Simulation summary

DFT-HSE06 predicts that alpha-LiNH2 has a calculated minimum direct band gap of 5.07 eV.
DFT-PBE gives Zr3Pd4Bi4 (space group Cm, #8) a crystal density of 9.33 g/cm³, a formation energy with respect to competing phases of 9 meV atom⁻¹ and a cohesive energy of the solid of 4.49 eV atom⁻¹.
r2SCAN+U predicts that MgV2O2(PO4)2 (space group C2/m, #12) has a maximum atomic magnetic moment μ_max of 0.72 μ_B, a volume magnetization μ_0M of 0.00 T and an energy of the lowest non-ferromagnetic order relative to the ferromagnetic state of -1 meV per magnetic atom.
DFT-HSE06 predicts that K2NaLaAs2 (space group Ibam, #72) has a calculated band gap of 1.53 eV.
DFT-r2SCAN predicts that LiIr(SO4)2 (space group C2/m, #12) has a magnetization M of 0.00 μ_B/atom.
the learned potential PET-OMATPES, at its own relaxed structure and not DFT's gives Sr3LaCo3O9 (space group P-6m2, #187) an equilibrium volume predicted by a machine-learned interatomic potential of 13.16 Å³ per atom, a MLIP formation energy (MLIP-relaxed structures) of -2.270 eV atom⁻¹ and a ML-potential decomposition energy (negative if stable, all structures relaxed with the same potential) of 96 meV atom⁻¹.
DFT-r2SCAN predicts that MgBe2TeO6 (space group R-3, #148) has a magnetization M of 0.00 μ_B/atom.
PBEsol against the same mixture predicts that Pb2S3 (space group Pnma, #62) (compare: mixture) has a ΔE vs. competing-phase mixture (PBEsol) of 139 meV atom⁻¹.
PBEsol against the same mixture gives TiP2 (space group Pnma, #62) (compare: mixture) a ΔE vs. competing-phase mixture (PBEsol) of -111 meV atom⁻¹.
r2SCAN+rVV10 gives K2Na2Zn2PbGe (space group Pmmn, #59) a crystal density of 3.86 g/cm³, a formation energy with respect to competing phases of 46 meV atom⁻¹ and a cohesive energy of the solid of 1.99 eV atom⁻¹.
DFT-r2SCAN gives NaCu5S6 (space group R-3m) a ΔH_f of -0.39 eV atom⁻¹.
DFT-r2SCAN predicts that Ta3VC4 (space group I4/mmm, #139) has a volume of 10.8 Å³ per atom.
r2SCAN+rVV10 gives InTaS2 (space group P63/mmc, #194) a crystal density of 7.44 g/cm³, a formation energy with respect to competing phases of 41 meV atom⁻¹, a cohesive energy of the solid of 5.27 eV atom⁻¹ and a DOS at E_F of 0.36 per eV per atom.
r2SCAN+D4 gives LiBi3O6 (space group R-3) a magnetization M of 0.00 μ_B/atom.
DFT-r2SCAN predicts that LiMnF4 (space group P21/c, #14) (element: Li) has an average binding energy of the Li atoms of 5.31 eV atom⁻¹, an average voltage for full Li extraction of 5.31 V, a (V_filled − V_empty)/V_empty for Li insertion of 11.6 %, an energy above competing phases after complete Li removal of 47 meV atom⁻¹ and an average deinsertion voltage V_av (100% of Li removed) of 5.31 V.
r2SCAN+U gives LiV2O4 (space group P2/m) a ΔH_f of -2.42 eV atom⁻¹.
r2SCAN+rVV10 gives CsPbI2Br perovskite (space group P4/mmm, #123) a ΔH_f of -1.24 eV atom⁻¹.
DFT-r2SCAN gives Ca5Pt2Bi (space group I4/mcm) a crystal density of 5.89 g/cm³, a cohesive energy of the solid of 3.93 eV atom⁻¹ and a DOS at E_F of 0.63 per eV per atom.
DFT-r2SCAN gives Nb2VC2 (space group R-3m, #166) a crystal density of 7.20 g/cm³, a formation energy with respect to competing phases of 84 meV atom⁻¹, a cohesive energy of the solid of 7.11 eV atom⁻¹ and a DOS at E_F of 0.38 per eV per atom.
optB86b-vdW gives BaRhSi (space group P213, #198) a magnetization M of 0.00 μ_B/atom.
DFT-r2SCAN gives Li3Cu3V2O8 (space group C2/c) a ΔH_f of -1.95 eV atom⁻¹.
DFT-r2SCAN predicts that Na3Co2S4 (space group Cm, #8) has a ΔH_f of -0.84 eV atom⁻¹.
LDA against the same mixture predicts that Ir3Si (space group I4/mcm, #140) (compare: mixture) has a formation energy with respect to competing phases (LDA) of 2 meV atom⁻¹.
DFT-r2SCAN gives K2CoMnO4 (space group P4mm, #99) a crystal density of 3.68 g/cm³, a formation energy with respect to competing phases of 121 meV atom⁻¹, a cohesive energy of the solid of 4.26 eV atom⁻¹ and a DOS at E_F of 0.36 per eV per atom.